{"compound": "ZnAl₂S₄ (100)/Bi₁₂GeO₂₀ (100) junction", "method": "r2SCAN+rVV10 with HSE06 band edges", "valence band offset E_v(ZnAl₂S₄) − E_v(Bi₁₂GeO₂₀) [eV]": 1.11}
{"compound": "Pd₃Te₂ (010) on top of Co₂FeSi (100)", "method": "r2SCAN+rVV10", "ideal work of separation (W_sep) [J/m^2]": 3.39, "shortest nearest-neighbour distance across the interface [angstrom]": 2.62, "contact potential difference (CPD) [eV]": 0.65}
{"compound": "film of LaGa₂ (0001) on CrBr₃ (0001)", "method": "r2SCAN+rVV10 with HSE06 band edges", "remark": "this method failed a lab check: a barrier's change between two metals on one substrate", "electron barrier height [eV]": 1.07, "hole barrier height [eV]": 1.93}
{"compound": "I4/mmm Ba2HfS4(001) on Cmcm CsCuO(100)", "method": "r2SCAN+rVV10", "ideal work of separation (W_sep) [J/m^2]": 0.57, "shortest nearest-neighbour distance across the interface [angstrom]": 2.43, "interface dipole potential step ΔV [eV]": 0.57}
{"compound": "film of ThTe (110) on cubic GaN (110)", "method": "r2SCAN+rVV10 with HSE06 band edges", "remark": "this method failed a lab check: a barrier's change between two metals on one substrate", "electron barrier height [eV]": 0.44, "hole barrier height [eV]": 2.57}
{"compound": "SrF₂ (110) on top of FeCo (110)", "method": "r2SCAN+rVV10", "remark": "this method missed its lab check", "electronic contribution to the film's out-of-plane dielectric constant": 2.18}
{"compound": "MoB₂ (101̄4) on top of AlInN₂ (100) [wurtzite (11-20)]", "method": "r2SCAN+rVV10", "shortest nearest-neighbour distance across the interface [angstrom]": 1.50, "interface dipole potential step ΔV [eV]": 1.72}
{"compound": "a-Y₀.₈Ta₀.₂O₁.₇ on top of GaN", "method": "r2SCAN with hybrid band edges", "remark": "a learned potential made the glass", "valence band offset (barrier for holes from GaN into Y₀.₈Ta₀.₂O₁.₇) [eV]": 1.203}
{"compound": "Ge/Ge₀.₂₈₁₂₅Si₀.₇₁₈₇₅ heterojunction grown on Si₀.₂₅Ge₀.₇₅(001)", "method": "HSE06+SOC", "conduction band offset E_c(Ge0.28125Si0.71875) − E_c(Ge) [eV]": -0.499, "valence band offset E_v(Ge) − E_v(Ge0.28125Si0.71875) [eV]": 0.520, "calculated band gap of Ge [eV]": 0.704, "calculated band gap of Ge0.28125Si0.71875 [eV]": 0.725}
{"compound": "film of TaN (112̄0) [P6̄m2] on NiPS₃ (001)", "method": "r2SCAN+rVV10 with HSE06 band edges", "remark": "this method failed a lab check: a barrier's change between two metals on one substrate", "electron barrier height [eV]": 0.99, "hole barrier height [eV]": 2.00}
{"compound": "monoclinic HfO₂ (111̄) on top of Y₂SiO₅ (101̄)", "method": "r2SCAN+rVV10", "ideal work of separation (W_sep) [J/m^2]": 1.65, "shortest nearest-neighbour distance across the interface [angstrom]": 2.05, "interface dipole potential step ΔV [eV]": 0.36}
{"compound": "film of CuS₂ (110) on ScVO₄ (101)", "method": "r2SCAN+rVV10 with HSE06 band edges", "remark": "this method failed a lab check: a barrier's change between two metals on one substrate", "electron barrier height [eV]": 1.46, "hole barrier height [eV]": 2.68}